Calculated properties

r2SCAN+rVV10 gives tetragonal (P42/nmc) ZrO2 with Gd on 6.25% of the cation sites and compensating vacancies on 1.56% of the O sites (clamped to the polar phase's (001) plane at -2% biaxial strain, in its own lowest orientation, one quasi-random Zr30Gd2O63 cell) a cell volume normalized per cation site of 33.18 Å³ and an average in-plane normal stress, (σ1 + σ2)/2, tension positive of -6.3 GPa.
r2SCAN+rVV10 gives wurtzite AlN co-doped with Zn (8.33% of cation sites) and Zr (8.33% of cation sites) (stress-free, single Al₄₀Zn₄Zr₄N₄₈ special quasirandom structure, lowest-barrier path found without constraints for polarization reversal in 48 formula units) a volume per cation site at the transition state of 22.04 Å³, an axial ratio c/a at the transition state of 1.576 and a computed band gap (at the transition state) of 2.5 eV.
r2SCAN+rVV10 predicts that polar orthorhombic (Pca21) HfO2 with Sn on 6.25% of the cation sites and uncompensated vacancies on 1.56% of the O sites (stress-free, one quasi-random Hf30Sn2O63 cell, uniform polarization reversal with oxygen crossing the cation planes, through Pbcm) has a volume per cation site at the transition state of 32.38 Å³ and a computed band gap (at the transition state) of 3.2 eV.
r2SCAN+rVV10 gives Lu+Nb co-substituted ZrO₂ with the tetragonal P42/nmc structure (cation-site fractions: 3.12% Lu, 3.12% Nb) (zero pressure, one Zr₃₀LuNbO₆₄ SQS) a cell volume normalized per cation site of 33.62 Å³.
r2SCAN+rVV10 predicts that rock-salt AlN co-doped with 8.33 at.% Mg and 8.33 at.% Hf (cation basis) (zero pressure, one Al₄₀Mg₄Hf₄N₄₈ SQS) has a cell volume normalized per cation site of 17.46 Å³.
r2SCAN+rVV10 predicts that the tetragonal P42/nmc phase of ZrO₂ with La (12.5% of cation sites) and Si (6.25% of cation sites), charge-balanced by vacancies on 3.12% of the O sublattice (zero pressure, one Zr₂₆La₄Si₂O₆₂ SQS) (remark: the tetragonal cell is distorted, and is tetragonal only on average) has a cell volume normalized per cation site of 34.87 Å³.
r2SCAN+rVV10 predicts that ZB GaN containing 12.5% zinc and 4.17% molybdenum (cation basis) (zero pressure, one Ga₄₀Zn₆Mo₂N₄₈ SQS) has a cell volume normalized per cation site of 23.03 Å³.
r2SCAN+rVV10 gives polar orthorhombic (Pca21) ZrO2 with Gd on 12.5% of the cation sites and compensating vacancies on 3.12% of the O sites ((001) film at 0% biaxial strain, one quasi-random Zr28Gd4O62 cell) (remark: a more distorted form of the stress-free polar phase is lower) a cell volume normalized per cation site of 34.94 Å³, an average anion off-centring along the polar direction, relative to the fluorite sites of 0.240 angstrom and an average in-plane normal stress, (σ1 + σ2)/2, tension positive of 0.0 GPa.
r2SCAN+rVV10 gives polar Pca2₁ ZrO₂ with cation-site fractions of 12.5% In and 12.5% Ta (fully relaxed, one Zr₂₄In₄Ta₄O₆₄ SQS, uniform switching through the tetragonal P4_2/nmc structure) a volume per cation site at the transition state of 33.94 Å³ and a computed band gap (at the transition state) of 4.2 eV.
r2SCAN+rVV10 gives polar o-Hf₀.₅Zr₀.₅O₂ with 6.25% of the cations replaced by La and 1.56% of the O sites left vacant as compensation ((001)-oriented film at +1% epitaxial strain, biaxial, one Hf₁₅Zr₁₅La₂O₆₃ special quasirandom structure, uniform switching in which polar layers become spacers and vice versa) a volume per cation site at the transition state of 34.95 Å³ and a computed band gap (at the transition state) of 3.8 eV.
r2SCAN+rVV10 gives Al₀.₆₇Sc₀.₃₃N, layered hexagonal, buckling suppressed by constraint, Ga dopant on 16.7% of cation sites (film constrained in plane to the (0001) net of the wurtzite phase, equibiaxial strain +1%, alloy modeled by one Al₂₄Sc₁₆Ga₈N₄₈ SQS) a cell volume normalized per cation site of 21.35 Å³, a unit-cell c/a ratio of 1.369 and an average in-plane normal stress, (σ1 + σ2)/2, tension positive of -18.4 GPa.
r2SCAN+rVV10 predicts that polar orthorhombic Hf₀.₅Zr₀.₅O₂ with Si substituting for 6.25% of the cations (zero pressure, one Hf₁₅Zr₁₅Si₂O₆₄ SQS) has a cell volume normalized per cation site of 33.52 Å³ and an average anion off-centring along the polar direction, relative to the fluorite sites of 0.218 angstrom.
r2SCAN+rVV10 predicts that the tetragonal P42/nmc phase of ZrO₂ with 12.5% of its cations replaced by Si atoms clustered on adjacent sites (unstrained Zr₂₈Si₄O₆₄ supercell) (remark: the tetragonal cell is distorted, and is tetragonal only on average) has a cell volume normalized per cation site of 33.00 Å³.
r2SCAN+rVV10 predicts that cation-anion co-doped bulk Al₀.₆₇Sc₀.₃₃N in the graphite-like hexagonal phase (sheets held planar, Be replacing 8.33% of cations and O replacing 8.33% of anions) (zero pressure, one Al₂₈Sc₁₆Be₄N₄₄O₄ SQS) has a cell volume normalized per cation site of 21.52 Å³ and a unit-cell c/a ratio of 1.279.
r2SCAN+rVV10 predicts that wurtzite AlN with 8.33% La on the cation sublattice, the La atoms filling neighboring basal planes in turn (unstrained Al₄₄La₄N₄₈ supercell) has a cell volume normalized per cation site of 22.20 Å³, a unit-cell c/a ratio of 1.610 and an average internal cell parameter u, in units of c of 0.3814.
r2SCAN+rVV10 gives polar orthorhombic (Pca21) HfO2 with Ba on 3.12% of the cation sites and compensating vacancies on 1.56% of the O sites ((111) film at -3% biaxial strain, one quasi-random Hf31BaO63 cell, uniform polarization reversal with oxygen crossing the cation planes, through Pbcm) a volume per cation site at the transition state of 31.89 Å³ and a computed band gap (at the transition state) of 4.2 eV.
r2SCAN+rVV10 gives ZrO₂ (Pca2₁) (polar-phase (001) in-plane lattice, ε∥ = +1%, this phase in its lowest-energy epitaxial orientation) a cell volume normalized per cation site of 34.24 Å³ and an average in-plane normal stress, (σ1 + σ2)/2, tension positive of 2.9 GPa.
r2SCAN+rVV10 predicts that wurtzite GaN with La on 8.33% of the cation sites (stress-free, one quasi-random Ga44La4N48 cell) has a cell volume normalized per cation site of 23.98 Å³, a unit-cell c/a ratio of 1.616 and an average internal cell parameter u, in units of c of 0.3787.
r2SCAN+rVV10 gives polar orthorhombic (Pca21) ZrO2 with Si on 6.25% of the cation sites and uncompensated vacancies on 1.56% of the O sites (stress-free, one quasi-random Zr30Si2O63 cell) a cell volume normalized per cation site of 33.65 Å³ and an average anion off-centring along the polar direction, relative to the fluorite sites of 0.240 angstrom.
r2SCAN+rVV10 predicts that wurtzite ZnO with Cd on 41.7% of the cation sites (stress-free, one quasi-random Zn28Cd20O48 cell, uniform polarization reversal through the layered hexagonal structure) has a volume per cation site at the transition state of 25.59 Å³, an axial ratio c/a at the transition state of 1.285 and a computed band gap (at the transition state) of 0.7 eV.
r2SCAN+rVV10 gives polar orthorhombic (Pca21) ZrO2 with Y on 3.12% of the cation sites and Ta on 3.12% of the cation sites (stress-free, one quasi-random Zr30YTaO64 cell) a cell volume normalized per cation site of 33.96 Å³ and an average anion off-centring along the polar direction, relative to the fluorite sites of 0.286 angstrom.
r2SCAN+rVV10 gives HfO₂, tetragonal, S.G. P42/nmc, 3.12% of cation sites occupied by Te (zero pressure, one Hf₃₁TeO₆₄ SQS) a cell volume normalized per cation site of 33.30 Å³.
r2SCAN+rVV10 predicts that Er-doped wurtzite AlN with Er on 50% of cation sites (stress-free, single Al₂₄Er₂₄N₄₈ special quasirandom structure, lowest-barrier path found without constraints for polarization reversal in 48 formula units) (remark: 4f levels left out) has a volume per cation site at the transition state of 27.15 Å³, an axial ratio c/a at the transition state of 1.431 and a computed band gap (at the transition state) of 2.5 eV.
r2SCAN+rVV10 predicts that wurtzite GaN with Zn on 8.33% of the cation sites and Zr on 8.33% of the cation sites (stress-free, one quasi-random Ga40Zn4Zr4N48 cell, uniform polarization reversal through the layered hexagonal structure) has a volume per cation site at the transition state of 22.87 Å³, an axial ratio c/a at the transition state of 1.412 and a computed band gap (at the transition state) of 1.7 eV.
r2SCAN+rVV10 gives cerium-doped Hf₀.₅Zr₀.₅O₂, monoclinic P21/c polymorph, 12.5% cation-site doping (epitaxially strained to the (111) plane of the polar phase at +2% biaxial strain, in its own lowest-energy orientation, single Hf₁₄Zr₁₄Ce₄O₆₄ SQS) a cell volume normalized per cation site of 34.56 Å³ and an average in-plane normal stress, (σ1 + σ2)/2, tension positive of -1.4 GPa.
r2SCAN+rVV10 gives Sc-doped wurtzite GaN with Sc on 33.3% of cation sites ((0001) film, +2% biaxial strain, one Ga₃₂Sc₁₆N₄₈ SQS, lowest-barrier unconstrained switching path found, 48 f.u.) a volume per cation site at the transition state of 24.94 Å³, an axial ratio c/a at the transition state of 1.512 and a computed band gap (at the transition state) of 2.4 eV.
r2SCAN+rVV10 gives tetragonal (P42/nmc) ZrO2 with Sr on 6.25% of the cation sites and compensating vacancies on 3.12% of the O sites, with the dopants filling adjacent cation planes in turn, normal to the polar phase's b axis (stress-free, Zr30Sr2O62 cell) a cell volume normalized per cation site of 33.94 Å³.
r2SCAN+rVV10 predicts that Lu-doped wurtzite Al₀.₇₅Sc₀.₂₅N with Lu on 12.5% of cation sites (cell relaxed to zero stress, single Al₃₀Sc₁₂Lu₆N₄₈ SQS, all units switched together via the layered hexagonal phase) has a volume per cation site at the transition state of 22.75 Å³, an axial ratio c/a at the transition state of 1.276 and a computed band gap (at the transition state) of 2.0 eV.
r2SCAN+rVV10 gives GaN, layered hexagonal, buckling suppressed by constraint, Lu dopant on 4.17% of cation sites (zero pressure, one Ga₄₆Lu₂N₄₈ SQS) a cell volume normalized per cation site of 22.51 Å³ and a unit-cell c/a ratio of 1.411.
r2SCAN+rVV10 gives polar orthorhombic (Pca21) ZrO2 with Ba on 3.12% of the cation sites and compensating vacancies on 1.56% of the O sites ((111) film at +2% biaxial strain, one quasi-random Zr31BaO63 cell) a cell volume normalized per cation site of 34.99 Å³, an average anion off-centring along the polar direction, relative to the fluorite sites of 0.265 angstrom and an average in-plane normal stress, (σ1 + σ2)/2, tension positive of 5.7 GPa.
r2SCAN+rVV10 predicts that polar Pca2₁ ZrO₂ with cation-site fractions of 12.5% Lu and 12.5% Nb (stress-free, single Zr₂₄Lu₄Nb₄O₆₄ special quasirandom structure, lowest-barrier path found without constraints for polarization reversal in 32 formula units) has a volume per cation site at the transition state of 34.15 Å³ and a computed band gap (at the transition state) of 3.6 eV.
r2SCAN+rVV10 gives polar orthorhombic (Pca21) ZrO2 with Ce on 6.25% of the cation sites ((111) film at 0% biaxial strain, one quasi-random Zr30Ce2O64 cell, lowest unconstrained path found for polarization reversal in 32 formula units) a volume per cation site at the transition state of 34.43 Å³ and a computed band gap (at the transition state) of 2.5 eV.